Simulation summary

| Compound | Symmetry | System | Functional | Remark | Result |
|---|---|---|---|---|---|
| monoclinic HfO2 | P21/c | Ta_Hf–Ba_Hf complex, charge -2, spin 1/2, about C1 symmetry, nucleus: O with 1 Hf at 1.99 Å, 1 Ta at 1.99 Å and 1 Ba at 2.55 Å, 1.99 Å from the atom with the most spin | DD-PBE0 on HSE06 geometries | - | ¹⁷O isotropic hyperfine coupling constant 5.24 MHz; anisotropic ¹⁷O hyperfine coupling constant b (A∥ = a + 2b) -3.84 MHz; CQ(¹⁷O) -2.20 MHz; net unpaired spin inside the atomic Voronoi polyhedron 0.042 electrons |
| MgO | - | Sc_Mg–F_O complex, charge +1, spin 1/2, about C2v symmetry, nucleus: O with 5 Mg at 2.04 to 2.13 Å and 1 Sc at 2.20 Å, 2.2 Å from the atom with the most spin, mean of 2 alike | r2SCAN on HSE06 geometries | in a test radical the isotropic part was over 25% off the all-electron value | ¹⁷O isotropic hyperfine coupling constant -4.89 MHz; anisotropic ¹⁷O hyperfine coupling constant b (A∥ = a + 2b) -4.78 MHz |
| α-Al2O3 | R-3c | N on O's site next to interstitial Cu, charge +1, spin 1/2, about C1 symmetry, nucleus: O with 4 Al at 1.91 to 2.08 Å and 1 Cu at 1.96 Å, 1.96 Å from the atom with the most spin | PBEsol on HSE06 geometries | - | ¹⁷O isotropic hyperfine coupling constant -26.8 MHz; anisotropic ¹⁷O hyperfine coupling constant b (A∥ = a + 2b) -11.3 MHz; CQ(¹⁷O) 2.14 MHz; net unpaired spin inside the atomic Voronoi polyhedron 0.063 electrons |
| HfZrO4 | Pc | Si on Hf's site next to W on Hf's site, polar orthorhombic phase, Hf and Zr in alternate (001) planes, charge -1, spin 3/2, about C1 symmetry, nucleus: O with 1 Zr at 2.09 Å, 1 W at 2.13 Å and 1 Hf at 2.14 Å, 2.13 Å from the atom with the most spin | PBEsol on HSE06 geometries | - | ¹⁷O isotropic hyperfine coupling constant 2.02 MHz; anisotropic ¹⁷O hyperfine coupling constant b (A∥ = a + 2b) 1.62 MHz; net unpaired spin inside the atomic Voronoi polyhedron 0.105 electrons |
| monoclinic ZrO2 | P21/c | Ti_Zr–La_Zr complex, charge -2, spin 1/2, about C1 symmetry, nucleus: O with 1 Ti at 1.92 Å, 1 Zr at 2.05 Å and 1 La at 2.27 Å, 1.92 Å from the atom with the most spin | DD-PBE0 on HSE06 geometries | - | ¹⁷O isotropic hyperfine coupling constant 4.24 MHz; anisotropic ¹⁷O hyperfine coupling constant b (A∥ = a + 2b) -2.52 MHz; CQ(¹⁷O) 2.13 MHz; net unpaired spin inside the atomic Voronoi polyhedron 0.011 electrons |
| monoclinic Ga2O3 | - | Mg_Ga–Mg_Ga complex, charge 0, spin 1, on the Ga site with 4 O at a mean 1.84 Å and the Ga site with 6 O at a mean 2.00 Å, about C1 symmetry, nucleus: O with 1 Ga at 1.88 Å and 2 Mg at 1.97 to 2.08 Å, with the most spin | HSE06 hybrid DFT | - | ¹⁷O isotropic hyperfine coupling constant -28.2 MHz; anisotropic ¹⁷O hyperfine coupling constant b (A∥ = a + 2b) -60.6 MHz; CQ(¹⁷O) -12.5 MHz; quadrupolar asymmetry parameter ηQ 0.38; net unpaired spin inside the atomic Voronoi polyhedron 0.793 electrons; s-projected spin magnetization within the atom's PAW sphere 0.013 electrons |
| bixbyite In2O3 | - | Vac_In–Mo_In complex, charge +1, spin 1/2, on the In site with 6 O at a mean 2.18 Å and the In site with 6 O at a mean 2.19 Å, about C1 symmetry, nucleus: O with 3 In at 2.16 to 2.30 Å, with the most spin | PBEsol on HSE06 geometries | this charge is never the stable one | ¹⁷O isotropic hyperfine coupling constant -20.9 MHz; anisotropic ¹⁷O hyperfine coupling constant b (A∥ = a + 2b) -89.8 MHz; CQ(¹⁷O) -8.46 MHz; net unpaired spin inside the atomic Voronoi polyhedron 0.626 electrons |
| rutile GeO2 | P42/mnm | Al on Ge's site next to Al on Ge's site, charge -1, spin 1/2, about Cs symmetry, nucleus: O with 2 Ge at 1.85 to 1.87 Å and 1 Al at 1.91 Å, 2.67 Å from the atom with the most spin, mean of 2 alike | PBEsol on HSE06 geometries | - | ¹⁷O isotropic hyperfine coupling constant -2.80 MHz; anisotropic ¹⁷O hyperfine coupling constant b (A∥ = a + 2b) -6.08 MHz; CQ(¹⁷O) 6.29 MHz; net unpaired spin inside the atomic Voronoi polyhedron 0.037 electrons |